Computed values

| Compound | Space group | Case | Method | Remark | Result |
|---|---|---|---|---|---|
| amorphous W30Si45C25 | - | melt-quenched | PBEsol | some light atoms bonded to each other; a learned potential made the glass | density of states at the Fermi level 0.34 states/(eV atom) |
| Ni3Si | #221 | atomic site-swapping disorder, long-range order parameter 0.74, where 1 is ordered and 0 random, begun with parallel moments | PBEsol | - | density of states at the Fermi level 0.64 states/(eV atom); energy above the perfect crystal 0.095 eV/atom |
| CuAl2 | #140 | freestanding 4.8 nm (110) film, 45 atomic layers, both faces Al-terminated and cut 1.35 Å above the next Al layer | RPBE on rescaled r2SCAN geometries | - | density of states at the Fermi level 0.351 states/(eV atom) |
| PtSi | #62 | freestanding 0.98-nm-diameter nanowire oriented along the [100] direction, 28 atoms per repeat, as Pt14Si14 | PBEsol on rescaled r2SCAN geometries | partly reconstructed from the ideal cut | density of states at the Fermi level 0.242 states/(eV atom) |
| AuAl2 | Fm-3m | free-standing 1.16 nm diameter [110] nanowire, 25 atoms per repeat, as Al16Au9 | r2SCAN | - | density of states at the Fermi level 0.480 states/(eV atom) |
| PtAl2 | Fm-3m | free-standing 2.29 nm thick (110) film, 11 atomic layers | PBEsol + non-self-consistent spin-orbit coupling on rescaled r2SCAN geometries | - | density of states at the Fermi level 0.424 states/(eV atom) |
| Al2Sc | #227 | freestanding 2.4 nm (111) film, 21 atomic layers, both faces Al-terminated and cut 1.64 Å above the next Sc layer | r2SCAN | - | density of states at the Fermi level 0.570 states/(eV atom) |
| TaP | #109 | freestanding 1.14 nm (001) film, 8 atomic layers, unlike faces with the top one Ta-terminated, with 9 O atoms/nm² adsorbed in an ordered layer on the top face | RPBE on rescaled r2SCAN geometries | - | density of states at the Fermi level (per atom of the conductor) 0.243 states/(eV atom) |
| Ta | #229 | randomly distributed substitutional Sn on Ta sites, 12.0 per 100 lattice sites | LDA on PBEsol geometries | - | density of states at the Fermi level 0.95 states/(eV atom) |
| Cu2Al3 | #164 | freestanding 0.41 nm (11-20) film, 2 atomic layers | r2SCAN | - | density of states at the Fermi level 0.291 states/(eV atom) |
| Cu | Fm-3m | randomly placed Ru atoms on Cu sites, 12.0 per 100 lattice sites | PBEsol | - | density of states at the Fermi level 0.53 states/(eV atom) |
| IrAl | #221 | randomly distributed N interstitials, 11.8 per 100 lattice sites, begun on the site that a DFT search chose | PBEsol | the interstitials may not be on their most stable site; many interstitials left their starting site; not fully relaxed | density of states at the Fermi level 0.22 states/(eV atom) |
| TiSi2 | Cmcm | randomly placed interstitial O atoms, 12.1 per 100 lattice sites, begun on the site that a later DFT search found | LDA on PBEsol geometries | - | density of states at the Fermi level 0.37 states/(eV atom) |
| Re | #194 | freestanding 0.56-nm-diameter nanowire oriented along the [10-10] direction, 8 atoms per repeat | r2SCAN | - | density of states at the Fermi level 1.12 states/(eV atom) |
| Ru | #194 | randomly distributed substitutional Ir on Ru sites, 25.0 per 100 lattice sites | LDA on PBEsol geometries | - | density of states at the Fermi level 0.70 states/(eV atom) |
| NbAs | #109 | freestanding 1.81 nm (112) film, 16 atomic layers, unlike faces with the top one Nb-terminated | PBEsol on rescaled r2SCAN geometries | functionals differ widely on its moments | density of states at the Fermi level 0.421 states/(eV atom) |
| Al3Hf | #139 | freestanding 1.15-nm-diameter nanowire oriented along the [100] direction, D022 structure, 24 atoms per repeat, as Al18Hf6 | PBEsol on rescaled r2SCAN geometries | partly reconstructed from the ideal cut | density of states at the Fermi level 0.566 states/(eV atom) |
| ScAl | #221 | freestanding 1.86 nm (100) film, 11 atomic layers, both faces Al-terminated | RPBE on rescaled r2SCAN geometries | - | density of states at the Fermi level 0.440 states/(eV atom) |
| Al | #225 | randomly distributed substitutional Mo on Al sites, 5.8 per 100 lattice sites | r2SCAN on PBEsol geometries | - | density of states at the Fermi level 0.38 states/(eV atom) |
| TaN | #187 | freestanding 1.3 nm (0001) film, 9 atomic layers, both faces Ta-terminated, with 6.7 H atoms/nm² adsorbed in an ordered layer on the top face | PBEsol + non-self-consistent spin-orbit coupling on rescaled r2SCAN geometries | a slightly lower magnetic state may exist | density of states at the Fermi level (per atom of the conductor) 0.216 states/(eV atom) |
| Al3Ti | I4/mmm | free-standing 1.37 nm thick (112) film, D022 structure, 6 atomic layers | RPBE on rescaled r2SCAN geometries | functionals differ widely on its moments | density of states at the Fermi level 0.596 states/(eV atom) |
| Co | #194 | freestanding 1.19 nm (0001) film, 6 atomic layers, with 9.6 F atoms/nm² adsorbed in an ordered layer on the top face | PBEsol | - | density of states at the Fermi level (per atom of the conductor) 0.869 states/(eV atom) |
| HfSi2 | Cmcm | free-standing 1.18 nm thick (110) film, 20 atomic layers, both faces Si-terminated and cut 0.38 Å above the next Si layer | PBEsol + non-self-consistent spin-orbit coupling on rescaled r2SCAN geometries | - | density of states at the Fermi level 0.299 states/(eV atom) |
| ZrN | Fm-3m | randomly placed Si atoms on Zr sites, 5.8 per 100 lattice sites, or 12% of the Zr sites | PBEsol | - | density of states at the Fermi level 0.32 states/(eV atom) |